Simulation summary

NaAuC2 (space group P4/mmm), (110) surface, 7.9 Å film by r2SCAN+D3(BJ) → electron affinity χ 3.87 eV
trigonal Na₂LiCoH₆(112̄0) surface (space group P3̄m1), 5.0 Å thin film by HISS → electron affinity χ 1.47 eV
orthorhombic Cu₂SnS₃(1 0 0) surface (space group Cmc2₁), 5.7 Å thin film by MS1 → electron affinity χ 4.34 eV
monoclinic Hf₂Te₃(1 0 0) surface (space group P2₁/m), 13.9 Å thin film by DFT-HSE06 (remark: doubtful) → electron affinity χ 4.19 eV
CaCuBi, (110)-oriented slab, with a thickness of about 9 Å by DFT (LDA) → electron affinity χ 3.04 eV
Na2H6PtO6 (space group P-3), sheet, 1 layer by DFT (LDA) → electron affinity χ 1.97 eV
Sr2GeAsSb (space group P-1), (100) surface, 13.5 Å film by rVV10 → electron affinity χ 3.22 eV
rhombohedral LiLuTe₂(112̄0) surface (space group R3̄m), 6.3 Å thin film by DFT-PBEsol → electron affinity χ 3.72 eV